Computed values

tetragonal Pa$_{2}$MoO$_{6}$ [No. 139] / r²SCAN / d$_{NN}$(Pa–O) 2.23 Å / d$_{NN}$(Mo–O) 2.25 Å
monoclinic Sc$_{3}$AsTe$_{2}$ [No. 12] / r²SCAN / d$_{NN}$(Sc–As) 2.70 Å / d$_{NN}$(Sc–Te) 2.88 Å
orthorhombic MgOs$_{3}$B$_{4}$ [No. 63] / r²SCAN / nearest-neighbour B–B distance 2.00 Å / d$_{NN}$(Os–B) 2.17 Å / d$_{NN}$(Mg–B) 2.61 Å
Th2Cr2C3 [C2/m] / r²SCAN / d$_{NN}$(Cr–C) 1.99 Å / d$_{NN}$(Th–C) 2.43 Å
C16H20N2O2 [P1] / r²SCAN+rVV10 / d$_{NN}$(C–H) 1.08 Å / d$_{NN}$(C–O) 1.23 Å / d$_{NN}$(C–N) 1.34 Å / nearest-neighbour C–C distance 1.39 Å
tetragonal LaScAl [No. 129] / r²SCAN / d$_{NN}$(Sc–Al) 2.94 Å / d$_{NN}$(La–Al) 3.27 Å
tetragonal Cs$_{3}$PaCl$_{8}$ [No. 121] / r²SCAN+rVV10 / d$_{NN}$(Pa–Cl) 2.66 Å / d$_{NN}$(Cs–Cl) 3.39 Å
monoclinic Fe$_{3}$CoB$_{4}$ [No. 6] / r²SCAN / nearest-neighbour B–B distance 1.78 Å / d$_{NN}$(Co–B) 2.09 Å / d$_{NN}$(Fe–B) 2.12 Å
C16H10AuN6NaS6 [P21/c] / r²SCAN+rVV10 / d$_{NN}$(C–H) 1.08 Å / d$_{NN}$(C–N) 1.15 Å / nearest-neighbour C–C distance 1.38 Å / d$_{NN}$(N–S) 1.61 Å / d$_{NN}$(C–S) 1.75 Å / d$_{NN}$(Au–S) 2.32 Å
triclinic C$_{16}$H$_{14}$F$_{6}$N$_{4}$O$_{6}$S$_{2}$Te$_{2}$ [No. 2] / r²SCAN+rVV10 / d$_{NN}$(C–H) 1.08 Å / d$_{NN}$(C–N) 1.32 Å / d$_{NN}$(C–F) 1.33 Å / d$_{NN}$(O–S) 1.45 Å / d$_{NN}$(N–Te) 1.99 Å
trigonal La$_{3}$MgAl$_{2}$ [No. 164] / r²SCAN / d$_{NN}$(La–Al) 3.24 Å / d$_{NN}$(La–Mg) 3.36 Å
K4Br2ClF [Imma] / r²SCAN+rVV10 / d$_{NN}$(K–F) 2.82 Å / d$_{NN}$(K–Cl) 3.04 Å / d$_{NN}$(K–Br) 3.14 Å
tetragonal NaZn$_{2}$GaS$_{4}$ [No. 121] / r²SCAN / d$_{NN}$(Ga–S) 2.28 Å / d$_{NN}$(Zn–S) 2.37 Å / d$_{NN}$(Na–S) 2.63 Å
orthorhombic Y$_{2}$Sc$_{3}$In$_{4}$ [No. 62] / r²SCAN / nearest-neighbour In–In distance 2.88 Å / d$_{NN}$(Sc–In) 2.95 Å / d$_{NN}$(Y–In) 3.14 Å
monoclinic Ti(SO$_{4}$)$_{2}$·2H$_{2}$O [No. 14] / r²SCAN+rVV10 / d$_{NN}$(H–O) 1.00 Å / d$_{NN}$(S–O) 1.44 Å / d$_{NN}$(Ti–O) 1.92 Å
monoclinic Ca$_{4}$InGa [No. 15] / r²SCAN / nearest-neighbour Ga–Ga distance 3.02 Å / d$_{NN}$(Ca–Ga) 3.07 Å / d$_{NN}$(Ca–In) 3.30 Å
rhombohedral Ge$_{3}$(PO$_{4}$)F$_{3}$ [No. 146] / r²SCAN / d$_{NN}$(P–O) 1.54 Å / d$_{NN}$(Ge–F) 1.88 Å
rhombohedral Ga$_{3}$Sn$_{2}$ [No. 166] / r²SCAN / nearest-neighbour Ga–Ga distance 2.67 Å / d$_{NN}$(Ga–Sn) 2.88 Å
CsPu2Cl11 [Ibam] / r²SCAN+U / d$_{NN}$(Pu–Cl) 2.47 Å / d$_{NN}$(Cs–Cl) 3.64 Å
monoclinic Ta$_{5}$S$_{8}$ [No. 12] / r²SCAN+rVV10 / d$_{NN}$(Ta–S) 2.43 Å
monoclinic BiBr$_{2}$Cl [No. 12] / r²SCAN+rVV10 / d$_{NN}$(Bi–Cl) 2.74 Å / d$_{NN}$(Bi–Br) 2.86 Å
CaNbO3 [P-1] / r²SCAN / d$_{NN}$(Nb–O) 1.93 Å / d$_{NN}$(Ca–O) 2.25 Å
tetragonal Cr$_{2}$Rh$_{9}$Pd [No. 123] / r²SCAN / d$_{NN}$(Cr–Rh) 2.64 Å / nearest-neighbour Rh–Rh distance 2.66 Å / d$_{NN}$(Rh–Pd) 2.68 Å
triclinic C$_{6}$H$_{8}$N$_{2}$O$_{6}$ [No. 2] / r²SCAN+rVV10 / d$_{NN}$(H–O) 0.97 Å / d$_{NN}$(C–H) 1.08 Å / d$_{NN}$(C–O) 1.22 Å / d$_{NN}$(C–N) 1.33 Å